{"compound": "tetragonal ZrZnAg", "space_group": "No. 107", "method": "r²SCAN+SOC", "electronic density of states near the Fermi level (within about 0.2 eV) [states/eV per atom]": 0.847, "Fermi velocity averaged over the Fermi surface [10⁵ m/s]": 4.364}
{"compound": "CaPd2PSi", "space_group": "I4mm", "method": "GGA-PBEsol", "electronic density of states near the Fermi level (within about 0.2 eV) [states/eV per atom]": 0.444, "Hill shear modulus [GPa]": 46.72, "isotropic Young's modulus in the Voigt–Reuss–Hill (VRH) scheme [GPa]": 124.6, "C11 [GPa]": 189.8, "C12 [GPa]": 58.97, "C13 [GPa]": 108.5}
{"compound": "tetragonal Ba4MgAl", "space_group": "No. 123", "method": "HSE", "electronic density of states near the Fermi level (within about 0.2 eV) [states/eV per atom]": 0.673, "Hill shear modulus [GPa]": 10.41, "isotropic Young's modulus in the Voigt–Reuss–Hill (VRH) scheme [GPa]": 24.79, "C11 [GPa]": 29.90, "C12 [GPa]": 6.65, "C13 [GPa]": 7.57}
{"compound": "Ca2La4CoNi3", "space_group": "Cm", "system": "+1% biaxial strain in the (001) plane", "method": "r²SCAN", "electronic density of states near the Fermi level (within about 0.2 eV) [states/eV per atom]": 0.813, "strain-induced change in total energy [meV/atom]": 1.218, "average in-plane normal stress (+ tensile, − compressive) [GPa]": 0.731}
{"compound": "cubic Gd3ScO", "space_group": "No. 221", "system": "at 4.5 GPa", "method": "PBEsol+SOC", "remark": "not the ground state", "electronic density of states near the Fermi level (within about 0.2 eV) [states/eV per atom]": 0.933, "largest local magnetic moment (spin contribution) [μB]": 6.803, "magnitude of the largest atomic orbital magnetic moment [μB]": 0.048}
{"compound": "MoSi2-type Zr2Pd", "space_group": "No. 139", "system": "+1.5% shear strain between [110] and [001]", "method": "LDA", "electronic density of states near the Fermi level (within about 0.2 eV) [states/eV per atom]": 0.659, "Fermi velocity averaged over the Fermi surface [10⁵ m/s]": 4.334, "strain-induced change in total energy [meV/atom]": 0.931, "shear component of the stress tensor [GPa]": 1.043}
{"compound": "CrB-type YSi", "space_group": "Cmcm", "system": "-3% uniaxial strain along [010]", "method": "optPBE-vdW", "electronic density of states near the Fermi level (within about 0.2 eV) [states/eV per atom]": 0.522, "Fermi velocity averaged over the Fermi surface [10⁵ m/s]": 4.371, "strain-induced change in total energy [meV/atom]": 12.67, "uniaxial tensile stress (negative in compression) [GPa]": -6.296}
{"compound": "MnFe2Si", "space_group": "Fm-3m", "system": "+1.5% uniaxial strain along [001], other dimensions held", "method": "r²SCAN", "electronic density of states near the Fermi level (within about 0.2 eV) [states/eV per atom]": 0.950, "Fermi velocity averaged over the Fermi surface [10⁵ m/s]": 2.451, "spin polarization near the Fermi level [%]": -9.48, "largest local magnetic moment (spin contribution) [μB]": 2.225}
{"compound": "TaVAl", "space_group": "Imma", "method": "optPBE-vdW", "electronic density of states near the Fermi level (within about 0.2 eV) [states/eV per atom]": 0.833}
{"compound": "Y2PdSn3", "space_group": "Cm", "system": "on the lattice of Ca2PdSn3", "method": "r²SCAN", "remark": "doubtful: a control may not isolate what it is meant to, or may not be quite as described", "electronic density of states near the Fermi level (within about 0.2 eV) [states/eV per atom]": 0.450}
{"compound": "D022 VAl3", "space_group": "No. 139", "system": "+1.6% uniaxial strain along [100]", "method": "r²SCAN", "electronic density of states near the Fermi level (within about 0.2 eV) [states/eV per atom]": 0.217, "Fermi velocity averaged over the Fermi surface [10⁵ m/s]": 2.041, "strain-induced change in total energy [meV/atom]": 2.344, "uniaxial tensile stress (negative in compression) [GPa]": 3.231}
{"compound": "ZrAl2Si", "space_group": "Cmcm", "method": "HSE", "electronic density of states near the Fermi level (within about 0.2 eV) [states/eV per atom]": 0.223}